DFT results

- ScYSr2Se4 in P2/m: r2SCAN+rVV10 Sr 4d projected DOS at the Fermi level (states/eV per Sr atom) 0.34, Y 4d projected DOS at the Fermi level (states/eV per Y atom) 0.85, Sc 3d projected DOS at the Fermi level (states/eV per Sc atom) 1.55, Se 4p projected DOS at the Fermi level (states/eV per Se atom) 0.058
- Mo2TiGe6 in C222: r2SCAN Ti 3d projected DOS at the Fermi level (states/eV per Ti atom) 0.97, Mo 4d projected DOS at the Fermi level (states/eV per Mo atom) 0.65, Ge 4s projected DOS at the Fermi level (states/eV per Ge atom) 0.016, Ge 4p projected DOS at the Fermi level (states/eV per Ge atom) 0.073
- CoZr2N in Cmcm: r2SCAN Zr 4d projected DOS at the Fermi level (states/eV per Zr atom) 0.46, Co 3d projected DOS at the Fermi level (states/eV per Co atom) 0.45, N 2p projected DOS at the Fermi level (states/eV per N atom) 0.096
- In5Te in Cmmm: r2SCAN In 5s projected DOS at the Fermi level (states/eV per In atom) 0.10, In 5p projected DOS at the Fermi level (states/eV per In atom) 0.33, Te 5s projected DOS at the Fermi level (states/eV per Te atom) 0.049, Te 5p projected DOS at the Fermi level (states/eV per Te atom) 0.29
- Fe5Co3 in Immm: r2SCAN Fe 3d projected DOS at the Fermi level (states/eV per Fe atom) 0.30, Co 3d projected DOS at the Fermi level (states/eV per Co atom) 0.12
- Fe3MnCa2Sr2O12 in Pm: r2SCAN+U Sr 4d projected DOS at the Fermi level (states/eV per Sr atom) 0.003, Ca 3d projected DOS at the Fermi level (states/eV per Ca atom) 0.004, Mn 3d projected DOS at the Fermi level (states/eV per Mn atom) 0.093, Fe 3d projected DOS at the Fermi level (states/eV per Fe atom) 0.13, O 2p projected DOS at the Fermi level (states/eV per O atom) 0.14
- Ru3LaSi2 in P6/mmm: r2SCAN La 5d projected DOS at the Fermi level (states/eV per La atom) 0.41, La 4f projected DOS at the Fermi level (states/eV per La atom) 0.039, Ru 4d projected DOS at the Fermi level (states/eV per Ru atom) 0.21, Si 3p projected DOS at the Fermi level (states/eV per Si atom) 0.11
- Hf3Ti2In in Cmmm: r2SCAN Hf 5d projected DOS at the Fermi level (states/eV per Hf atom) 0.68, Ti 3d projected DOS at the Fermi level (states/eV per Ti atom) 0.63, In 5s projected DOS at the Fermi level (states/eV per In atom) 0.012, In 5p projected DOS at the Fermi level (states/eV per In atom) 0.27
- PdIrTi6 in I4/mmm: r2SCAN Ti 3d projected DOS at the Fermi level (states/eV per Ti atom) 1.11, Ir 5d projected DOS at the Fermi level (states/eV per Ir atom) 0.27, Pd 4d projected DOS at the Fermi level (states/eV per Pd atom) 0.19
- PuEuF6 in R-3m: r2SCAN+U Eu 5d projected DOS at the Fermi level (states/eV per Eu atom) 0.007, Eu 4f projected DOS at the Fermi level (states/eV per Eu atom) 3.99, Pu 6d projected DOS at the Fermi level (states/eV per Pu atom) 0.003, Pu 5f projected DOS at the Fermi level (states/eV per Pu atom) 3.83, F 2p projected DOS at the Fermi level (states/eV per F atom) 0.040
- PuSe2Cl4 in P-1: r2SCAN+rVV10 Pu 6d projected DOS at the Fermi level (states/eV per Pu atom) 0.034, Pu 5f projected DOS at the Fermi level (states/eV per Pu atom) 3.77, Se 4p projected DOS at the Fermi level (states/eV per Se atom) 0.72, Cl 3p projected DOS at the Fermi level (states/eV per Cl atom) 0.072
- ZnPt5Ni2 in Pbam: r2SCAN Ni 3d projected DOS at the Fermi level (states/eV per Ni atom) 1.05, Pt 5d projected DOS at the Fermi level (states/eV per Pt atom) 0.61, Zn 3d projected DOS at the Fermi level (states/eV per Zn atom) 0.012